Calculated properties

We ran LDA on w-GaN:Sc with Sc at 33.3% of cation sites ((0001) film at 0% biaxial strain, one quasi-random Ga32Sc16N48 cell) (remark: the same calculation in r2SCAN+rVV10 missed its lab check) and found that its optical dielectric constant normal to the c-axis is 6.15 and its extraordinary component of the high-frequency dielectric tensor, E ∥ c is 6.36. We ran r2SCAN+rVV10 on B4 AlN with 2.08% P occupancy of the anion site (stress-free, Al48PN47 cell) (remark: this method missed its lab check) and found that its optical dielectric constant normal to the c-axis is 4.29 and its extraordinary component of the high-frequency dielectric tensor, E ∥ c is 4.50. We ran LDA on wurtzite Zn0.67Mg0.33O with Li on 8.33% of the cation sites and compensating vacancies on 4.17% of the O sites (stress-free, one quasi-random Zn28Mg16Li4O46 cell) (remark: the same calculation in r2SCAN+rVV10 missed its lab check) and found that its optical dielectric constant normal to the c-axis is 3.83 and its extraordinary component of the high-frequency dielectric tensor, E ∥ c is 3.92. When hexagonal wurtzite AlN with a cation-site Si fraction of 2.08% and an anion-site C fraction of 2.08% (stress-free, one quasi-random Al47SiCN47 cell) is calculated with HSE06 (remark: the same calculation in r2SCAN+rVV10 missed its lab check), the optical dielectric constant normal to the c-axis is 4.18 and the extraordinary component of the high-frequency dielectric tensor, E ∥ c is 4.36. We ran LDA on w-AlN:Sc with Sc at 41.7% of cation sites ((0001) film at +1% biaxial strain, one quasi-random Al28Sc20N48 cell) (remark: the same calculation in r2SCAN+rVV10 missed its lab check) and found that its optical dielectric constant normal to the c-axis is 5.63 and its extraordinary component of the high-frequency dielectric tensor, E ∥ c is 6.04. We ran r²SCAN on hexagonal wurtzite AlN with a cation-site Ti fraction of 4.17% and an anion-site C fraction of 4.17% (stress-free, one quasi-random Al46Ti2C2N46 cell) (remark: the same calculation in r2SCAN+rVV10 missed its lab check) and found that its optical dielectric constant normal to the c-axis is 4.39 and its extraordinary component of the high-frequency dielectric tensor, E ∥ c is 4.73. We ran r²SCAN on wurtzite Al0.75Sc0.25N with La on 8.33% of the cation sites ((0001) film at +2% biaxial strain, one quasi-random Al32Sc12La4N48 cell) (remark: the same calculation in r2SCAN+rVV10 missed its lab check) and found that its optical dielectric constant normal to the c-axis is 5.28 and its extraordinary component of the high-frequency dielectric tensor, E ∥ c is 5.43. We ran HSE06 on Mg-Si co-doped wurtzite GaN with 16.7% Mg and 16.7% Si on the cation sites (stress-free, one quasi-random Ga32Mg8Si8N48 cell) (remark: the same calculation in r2SCAN+rVV10 missed its lab check) and found that its optical dielectric constant normal to the c-axis is 4.79 and its extraordinary component of the high-frequency dielectric tensor, E ∥ c is 4.93. We ran LDA on w-ZnO:Mg with Mg at 50% of cation sites ((0001) film at +3% biaxial strain, one quasi-random Zn24Mg24O48 cell) (remark: the same calculation in r2SCAN+rVV10 missed its lab check) and found that its optical dielectric constant normal to the c-axis is 3.72 and its extraordinary component of the high-frequency dielectric tensor, E ∥ c is 3.82. We ran r²SCAN on w-Al0.67Sc0.33N:Gd with Gd at 8.33% of cation sites (stress-free, one quasi-random Al28Sc16Gd4N48 cell) (remark: the same calculation in r2SCAN+rVV10 missed its lab check) and found that its optical dielectric constant normal to the c-axis is 5.26 and its extraordinary component of the high-frequency dielectric tensor, E ∥ c is 5.43. We ran LDA on w-Al0.67Sc0.33N:Y with Y at 16.7% of cation sites (stress-free, one quasi-random Al24Sc16Y8N48 cell) (remark: the same calculation in r2SCAN+rVV10 missed its lab check) and found that its optical dielectric constant normal to the c-axis is 5.91 and its extraordinary component of the high-frequency dielectric tensor, E ∥ c is 6.17. When Be-Ti co-doped wurtzite AlN with 16.7% Be and 16.7% Ti on the cation sites (stress-free, one quasi-random Al32Be8Ti8N48 cell) is calculated with HSE06 (remark: the same calculation in r2SCAN+rVV10 missed its lab check), the optical dielectric constant normal to the c-axis is 4.85 and the extraordinary component of the high-frequency dielectric tensor, E ∥ c is 5.12. We ran r2SCAN+rVV10 on w-AlN:La with La at 8.33% of cation sites ((0001) film at -2% biaxial strain, one quasi-random Al44La4N48 cell) (remark: this method missed its lab check) and found that its optical dielectric constant normal to the c-axis is 4.65 and its extraordinary component of the high-frequency dielectric tensor, E ∥ c is 4.85. When w-GaN:Y with Y at 8.33% of cation sites ((0001) film at +1% biaxial strain, one quasi-random Ga44Y4N48 cell) is calculated with GGA-PBEsol (remark: the same calculation in r2SCAN+rVV10 missed its lab check), the optical dielectric constant normal to the c-axis is 6.16 and the extraordinary component of the high-frequency dielectric tensor, E ∥ c is 6.27. When Si-doped wurtzite Al0.75Sc0.25N with Si on 6.25% of cation sites and charge-compensating vacancies on 2.08% of cation sites (stress-free, one quasi-random Al32Sc12Si3N48 cell) is calculated with GGA-PBEsol (remark: the same calculation in r2SCAN+rVV10 missed its lab check), the optical dielectric constant normal to the c-axis is 5.21 and the extraordinary component of the high-frequency dielectric tensor, E ∥ c is 5.49. We ran LDA on wurtzite AlN with Zn on 12.5% of the cation sites and Ti on 12.5% of the cation sites (stress-free, one quasi-random Al36Zn6Ti6N48 cell) (remark: the same calculation in r2SCAN+rVV10 missed its lab check) and found that its optical dielectric constant normal to the c-axis is 5.38 and its extraordinary component of the high-frequency dielectric tensor, E ∥ c is 5.85.